DFT results

Formula  Space group  Case  Functional  Remark  Surface energy [J/m²]
YTa3O9  P21/m  (101) surface  r2SCAN  may be polar  2.01